DFT results

[r2SCAN+rVV10] amorphous SiO2 with 4.1 OH per nm², surface O atom (bonded to H and Si, and to Hf of the adsorbate; donating an H bond to O; 0.8 Å below the adsorbate-free surface's top heavy atom) beside the adsorbed product of the step O-H* + HfCl4 → O-HfCl3* + HCl, coverage 0.69 per nm² (remark: one small patch, and a learned potential made the glass; the surface is metastable, as it has a lower form; the product may have lower forms): r(O-H) = 0.98 Å, r(O-Si) = 1.67 Å, bond length between surface O and adsorbate Hf = 2.21 Å, H···A contact length of the donated hydrogen bond (A = O) = 1.99 Å